With HSE06 hybrid DFT, we obtain for Zr3TaSe8 (P-3m1, No. 164) a density of states within about 0.4 eV of the Fermi level of 0.213 states/eV per atom. Calculations on Ta4GaB (P4/mcc, No. 124) with rSCAN yield a density of states within about 0.4 eV of the Fermi level of 0.456 states/eV per atom. Calculations on Ba3Bi2O7 (I4/mmm, No. 139) with DFT-LDA yield a density of states within about 0.4 eV of the Fermi level of 0.142 states/eV per atom. Calculations on TiWAl10 (P312, No. 149) (+1.5% biaxial strain parallel to (0001), zero out-of-plane strain) with HSE06 hybrid DFT yield a density of states within about 0.4 eV of the Fermi level of 0.282 states/eV per atom and a spin polarisation near the Fermi level of -36.11 %. With SOGGA, we obtain for Mg3Pb4S7 (R-3m) (+2.25% shear strain between [1-100] and [0001]) a density of states within about 0.4 eV of the Fermi level of 0.041 states/eV per atom. Calculations on Hf3Zr2VN6 (P3m1, No. 156) ((0001) plane strained biaxially by +1%) with DFT (PBEsol) yield a density of states within about 0.4 eV of the Fermi level of 0.420 states/eV per atom, an energy relative to the unstrained cell of 4.070 meV/atom and a mean in-plane stress, positive in tension of 5.594 GPa. With DFT (PBEsol), we obtain for LiMgAu8Zn2Ga4 (I4/mmm, No. 139) (at the lattice parameters of LiMgRh8Zn2Ga4) a density of states within about 0.4 eV of the Fermi level of 0.175 states/eV per atom. With DFT (PBEsol), we obtain for MnFeCo20Cu2 (Amm2, No. 38) (remark: doubtful) a density of states within about 0.4 eV of the Fermi level of 1.044 states/eV per atom, a spin polarisation near the Fermi level of -34.97 % and a largest spin moment on one atom of 2.346 μB. With DFT (PBEsol), we obtain for Ta7Pt6 (R-3m) (-0.5% uniaxial strain along [11-20]) a density of states within about 0.4 eV of the Fermi level of 0.700 states/eV per atom, an energy relative to the unstrained cell of 0.556 meV/atom and a uniaxial stress, positive in tension of -2.166 GPa. Calculations on CuAu-I-type PtMn (uniaxially strained by +0.75% along [100]) with DFT (PBEsol) (remark: doubtful: the run may have ended in a false, metastable or unconverged electronic or spin state) yield a density of states within about 0.4 eV of the Fermi level of 0.625 states/eV per atom and a largest spin moment on one atom of 3.519 μB. Experimentally, unstrained PtMn (P4/mmm) has an ordered moment of 4.3 μB (for Mn, neutron diffraction). With r2SCAN+D3(BJ), we obtain for ordered NbWS3.5Se0.5 (P3m1, No. 156) ([1-100]–[0001] shear strain: +3.6%) a density of states within about 0.4 eV of the Fermi level of 0.359 states/eV per atom, an energy relative to the unstrained cell of 0.875 meV/atom and a shear stress of 0.372 GPa. With MS2, we obtain for IrCoNi4Al6 (I4mm) a density of states within about 0.4 eV of the Fermi level of 0.480 states/eV per atom.